Calculated properties

Compound  System  Functional  Remark  Result
clean W(110)  reaction C4H9S* + H2 → BuSH + H* at a full inhibitor layer of butanethiol (bound by BuSH → C4H9S* + ½ H2; 6.1 per nm²), 1.48 nm² supercell  r²SCAN+rVV10  this method missed its lab check on layers' densities and losses; a higher saddle may lie on the way; a lower path may exist  ETS relative to the separated reactants 0.80 eV; maximum activation energy from any minimum along the reaction path 1.89 eV
clean Cu(111)  reaction [C8H18O3P]* + Ru(tmm)(CO)3 → [C8H18O3P]Ru(tmm)(CO)2* + CO (Ru(tmm)(CO)3 = tricarbonyl(trimethylenemethane)ruthenium) at a full inhibitor layer of octylphosphonic acid (bound by OctPO3H2 → PC8H18O3* + ½ H2; 5.4 per nm²), less one molecule per cell,, supercell area 1.48 nm², p_gas = 10 Pa  transition-state theory on r²SCAN+rVV10  not checked against measurements; from a constrained structure, not a true saddle; its electronic state is in doubt; the reference layer relaxed to a lower form; with estimated vibrations  Arrhenius activation energy of the reaction from the adsorbed state at 250 °C 3.75 eV; log10 of the prefactor of the reaction from the adsorbed state in s⁻¹ at 250 °C 12.6; log10 of the rate constant from the adsorbed state in s⁻¹ at 250 °C -23.5; log10 of the reactive sticking coefficient at 250 °C -38.6
clean Ru(0001)  reaction Ru(tmm)(CO)3 → Ru(tmm)(CO)2* + CO* (Ru(tmm)(CO)3 = tricarbonyl(trimethylenemethane)ruthenium) at a full inhibitor layer of (tert-butyl)(dimethylamino)dimethylsilane (bound by SiMe2(tBu)(NMe2) → SiC8H20N* + ½ H2; 1.9 per nm²), less one molecule per cell,, supercell area 1.57 nm², p_gas = 10 Pa  transition-state theory on r²SCAN+rVV10  not checked against measurements; an unconfirmed saddle; with estimated vibrations  base-10 logarithm of the per-site net rate in s⁻¹ at 150 °C, assuming no competing reactions 4.2; base-10 logarithm of the per-site net rate in s⁻¹ at 250 °C, assuming no competing reactions 4.2; base-10 logarithm of the per-site net rate in s⁻¹ at 350 °C, assuming no competing reactions 4.1
OCH3-functionalized α-cristobalite SiO2(101) (4.9 groups nm⁻²)  tricarbonyl(trimethylenemethane)ruthenium adsorbed, 1.63 nm² supercell  transition-state theory on ωB97M-V//r²SCAN+rVV10  not checked against measurements  molecular desorption activation energy from the local Arrhenius slope at 250 °C 0.44 eV; decadic logarithm of the molecular desorption rate constant in s⁻¹ at 150 °C 11.6; decadic logarithm of the molecular desorption rate constant in s⁻¹ at 250 °C 12.6
amorphous HfO2 film surface with an areal OH density of 6.7/nm²  ZrCl4 adsorbed on a full inhibitor layer of butanethiol (bound by BuSH + OH* → C4H9S* + H2O; 3.3 per nm²), less one molecule per cell,, 1.19 nm² supercell  rev-vdW-DF2//r²SCAN+rVV10  not checked against measurements; one patch of a glass that a learned potential made  molecular ΔE_ads (negative for binding) -1.50 eV
amorphous Al2O3 film surface with an areal OH density of 7.2/nm²  (cyclopentadienyl)indium adsorbed on a full inhibitor layer of aniline (bound by aniline + OH* → C6H6N* + H2O; 4.5 per nm²), less one molecule per cell,, 1.11 nm² supercell  HSE06-D3(BJ)//r²SCAN+rVV10  not checked against measurements; one patch of a glass that a learned potential made; the slab has a lower form  molecular ΔE_ads (negative for binding) -0.49 eV
clean TiN(100)  bis(ethylcyclopentadienyl)ruthenium adsorbed on a full inhibitor layer of methanesulfonic acid (bound by MeSO3H → CH3SO3* + ½ H2; 5.6 per nm²), less one molecule per cell,, 1.78 nm² supercell  optB88-vdW//r²SCAN+rVV10  not checked against measurements  molecular ΔE_ads (negative for binding) -1.06 eV
O-precovered Mo(110) (θ = 0.5 ML, threefold hollows, 2×1 structure)  reaction Ru(EtCp)2 → C14H17Ru* + H* (by C-H scission, on the surface's metal atoms; Ru(EtCp)2 = bis(ethylcyclopentadienyl)ruthenium), supercell area 1.12 nm², p_gas = 10 Pa  transition-state theory on optB88-vdW//r²SCAN+rVV10  r2SCAN+rVV10 missed its lab check on sticking probabilities  Arrhenius activation energy of the reaction from the adsorbed state at 250 °C 0.66 eV; log10 of the rate constant from the adsorbed state in s⁻¹ at 250 °C 6.3; decadic logarithm of the reverse reaction rate constant, k in s⁻¹, at 250 °C 6.0; log10 of the reactive sticking coefficient at 250 °C -0.8